Relaxed structures from a DFT study of SiH3Cl adsorbed on Si-terminated TaSi2(10-12) precovered with 7.9 CH3 per nm²

They can include metastable forms and reference structures, such as a clean host or a free molecule. Learned potentials proposed many of the starting structures, and made any amorphous part.

A slab (C12ClH39Si61Ta27), relaxed in rev-vdW-DF2 with the first 45 atoms held:
140
Lattice="14.3049 0 0 -4.6427 10.6756 0 0 0 27.5" pbc="T T F"
Si 10.787 1.638 6
Si 6.519 2.264 6.038
Si -0.298 5.197 6
Si 9.74 5.822 6.038
Si 2.923 8.755 6
Si -1.344 9.381 6.038
Si 13.721 0.529 6.488
Si 2.636 4.087 6.488
Si 5.857 7.646 6.488
Ta 8.317 0.564 6.88
Si 4.068 1.101 6.86
Ta 11.538 4.123 6.88
Si 7.289 4.66 6.86
Ta 0.454 7.681 6.88
Si 10.509 8.218 6.86
Ta 0.257 3.004 7.31
Ta 3.478 6.563 7.31
Ta 6.698 10.121 7.31
Ta 1.67 0.107 7.74
Ta 4.891 3.665 7.74
Ta 8.112 7.224 7.74
Si 9.069 3.049 7.759
Si -2.015 6.607 7.759
Si 1.205 10.166 7.759
Si 12.182 1.921 8.132
Si 1.098 5.48 8.132
Si 4.319 9.038 8.132
Si 6.761 2.045 8.581
Si 2.493 2.671 8.62
Si 9.981 5.604 8.581
Si 5.714 6.229 8.62
Si -1.103 9.162 8.581
Si 8.935 9.788 8.62
Si 9.695 0.936 9.069
Si -1.389 4.494 9.069
Si 1.831 8.053 9.069
Si 0.042 1.508 9.442
Si 3.263 5.067 9.442
Si 6.483 8.625 9.442
Ta 4.291 0.971 9.461
Ta 7.512 4.53 9.461
Ta 10.733 8.088 9.461
Ta 10.536 3.411 9.891
Ta -0.548 6.97 9.891
Ta 2.672 10.528 9.891
Ta 4.07 7.621 10.238
Si 5.065 3.482 10.304
Ta 0.876 4.082 10.313
Si 8.282 7.029 10.328
Si -2.824 10.559 10.299
Ta 11.975 0.513 10.359
Si 0.327 9.414 10.65
Si 8.177 2.341 10.683
Si 11.415 5.887 10.67
Si 1.691 6.659 11.126
Si 4.919 10.199 11.128
Si 2.694 2.488 11.273
Si 12.773 3.052 11.255
Si 5.916 6.035 11.253
Si 9.084 9.6 11.471
Si 5.662 1.454 11.715
Si 8.851 4.952 11.771
Si -2.205 8.496 11.811
Ta 0.343 1.429 11.974
Ta 3.493 4.994 11.959
Ta 6.658 8.49 11.967
Si -0.723 5.517 12.144
Si 2.515 9.001 12.132
Si 10.359 1.884 12.216
Ta 3.371 0.238 12.268
Ta 6.553 3.814 12.377
Ta 9.816 7.294 12.397
Ta 7.911 0.859 12.733
Ta 11.138 4.472 12.74
Si 4.293 7.429 12.816
Ta 0.143 8.056 12.799
Si 1.142 4.153 12.93
Si 11.885 0.117 13.179
Si 4.214 2.796 13.216
Si -3.574 9.979 13.301
Si 7.446 6.448 13.408
Si 8.852 3.143 13.604
Si 1.072 10.345 13.6
Si 2.034 6.426 13.745
Si -2.14 6.74 13.686
Si 4.912 9.681 13.706
H 11.739 2.787 14.206
Si -0.061 2.6 14.287
H 6.122 4.236 14.411
H -1.754 4.429 14.532
C 6.439 5.309 14.631
H 9.692 7.597 14.585
C 12.534 3.34 14.756
C 8.811 6.933 14.78
H 5.474 5.793 14.854
H 0.059 8.271 14.943
C 12.265 0.216 15.072
C 4.097 2.261 15.057
C 0.619 9.249 15.143
H 3.39 1.44 15.242
C -3.428 9.789 15.199
H 13.273 0.551 15.327
H 5.101 1.924 15.363
H 9.189 6.1 15.385
H 8.16 7.578 15.397
H -2.478 9.28 15.413
C 9.186 3.294 15.501
H 7.504 9.865 15.45
H 1.262 0.113 15.647
H 11.533 0.85 15.592
H 7.029 5.197 15.551
C 2.358 6.112 15.614
C -1.935 6.628 15.61
C 4.857 9.277 15.589
H 3.803 3.118 15.683
H 10.068 9.229 15.689
H 9.737 2.388 15.798
H 12.286 3.261 15.826
H 9.781 4.163 15.819
H 2.97 5.209 15.757
H -1.04 6.017 15.814
H 1.487 8.963 15.752
H 3.827 8.984 15.846
H -0.091 9.828 15.753
H 5.535 8.452 15.86
C 0.702 2.547 16.039
H 8.227 3.306 16.041
H 1.735 2.194 16.092
H 11.504 6.145 16.088
H 2.894 6.963 16.063
H -1.779 7.601 16.092
H 1.409 5.983 16.158
H 5.114 10.16 16.192
H 0.672 3.57 16.449
H 0.081 1.917 16.698
H 8.086 0.829 17.611
Cl 10.794 1.37 18.505
Si 8.745 1.372 18.828
H 8.32 2.773 19.082
H 8.469 0.513 20.01

A slab (C12H36Si60Ta27), relaxed in rev-vdW-DF2 with the first 45 atoms held:
135
Lattice="14.3049 0 0 -4.6427 10.6756 0 0 0 27.5" pbc="T T F"
Si 10.787 1.638 6
Si 6.519 2.264 6.038
Si -0.298 5.197 6
Si 9.74 5.822 6.038
Si 2.923 8.755 6
Si -1.344 9.381 6.038
Si 13.721 0.529 6.488
Si 2.636 4.087 6.488
Si 5.857 7.646 6.488
Ta 8.317 0.564 6.88
Si 4.068 1.101 6.86
Ta 11.538 4.123 6.88
Si 7.289 4.66 6.86
Ta 0.454 7.681 6.88
Si 10.509 8.218 6.86
Ta 0.257 3.004 7.31
Ta 3.478 6.563 7.31
Ta 6.698 10.121 7.31
Ta 1.67 0.107 7.74
Ta 4.891 3.665 7.74
Ta 8.112 7.224 7.74
Si 9.069 3.049 7.759
Si -2.015 6.607 7.759
Si 1.205 10.166 7.759
Si 12.182 1.921 8.132
Si 1.098 5.48 8.132
Si 4.319 9.038 8.132
Si 6.761 2.045 8.581
Si 2.493 2.671 8.62
Si 9.981 5.604 8.581
Si 5.714 6.229 8.62
Si -1.103 9.162 8.581
Si 8.935 9.788 8.62
Si 9.695 0.936 9.069
Si -1.389 4.494 9.069
Si 1.831 8.053 9.069
Si 0.042 1.508 9.442
Si 3.263 5.067 9.442
Si 6.483 8.625 9.442
Ta 4.291 0.971 9.461
Ta 7.512 4.53 9.461
Ta 10.733 8.088 9.461
Ta 10.536 3.411 9.891
Ta -0.548 6.97 9.891
Ta 2.672 10.528 9.891
Ta 4.066 7.613 10.243
Si 5.057 3.454 10.318
Ta 0.878 4.079 10.289
Si 8.276 7.017 10.312
Si -2.814 10.589 10.338
Ta 11.962 0.534 10.389
Si 8.126 2.321 10.671
Si 11.393 5.857 10.7
Si 0.297 9.435 10.684
Si 12.797 3.118 11.097
Si 1.69 6.64 11.12
Si 4.949 10.2 11.166
Si 2.708 2.453 11.315
Si 5.915 6.025 11.254
Si 9.075 9.608 11.402
Si 5.618 1.366 11.819
Si 8.865 4.93 11.8
Si -2.255 8.496 11.821
Ta 3.486 4.982 11.947
Ta 0.293 1.468 11.957
Si 10.257 1.88 12.032
Ta 6.668 8.446 11.985
Si -0.709 5.447 12.108
Si 2.515 8.98 12.141
Ta 6.54 3.796 12.392
Ta 9.735 7.312 12.391
Ta 3.294 0.212 12.51
Ta 7.925 0.81 12.763
Ta 11.223 4.316 12.815
Si 4.266 7.339 12.823
Ta 0.076 7.945 12.764
Si 1.173 4.03 12.867
Si 12.294 1.371 13.199
Si 4.177 2.854 13.322
Si -3.758 10.007 13.331
Si 7.437 6.41 13.425
Si 8.844 3.103 13.546
Si -2.226 6.689 13.533
Si 1.001 10.257 13.539
Si 1.984 6.419 13.74
Si 4.816 9.524 13.719
Si -0.832 3.359 13.954
H 6.105 4.21 14.41
C 6.453 5.271 14.643
H 9.679 7.579 14.586
C 3.164 0.23 14.842
C 8.798 6.922 14.787
C 11.771 0.642 14.888
H 7.629 0.8 14.862
H 10.768 4.404 14.916
H 5.504 5.774 14.886
H -0.302 7.988 14.877
H 7.166 10.22 14.855
C 6.587 0.347 15.021
C -1.239 7.347 15.04
H 10.735 0.925 15.123
C 9.872 3.7 15.053
H 2.365 0.913 15.163
C 3.833 3.123 15.192
H 8.979 9.563 15.245
C -4.279 9.868 15.172
H -1.728 9.917 15.244
H 4.061 0.545 15.385
H 2.774 2.939 15.417
H 4.049 4.175 15.416
H 9.189 6.102 15.394
H 8.154 7.566 15.409
H 6.016 1.164 15.479
H 0.468 0.178 15.644
H 10.277 2.827 15.581
H 7.048 5.13 15.557
C 2.253 6.212 15.637
H -0.88 6.489 15.625
C 4.783 9.062 15.599
H 12.441 0.987 15.688
H 9.236 4.265 15.748
H -1.859 7.992 15.678
H -3.676 9.152 15.748
C -0.481 3.284 15.834
H 5.57 8.324 15.825
H 2.147 10.24 15.767
H 4.439 2.497 15.861
H 3.319 6.222 15.906
H 3.814 8.615 15.867
H 1.823 5.27 16.007
H 0.287 2.535 16.083
H -0.114 4.267 16.171
H 1.759 7.046 16.161
H 4.942 9.947 16.234
H 12.911 3.056 16.405
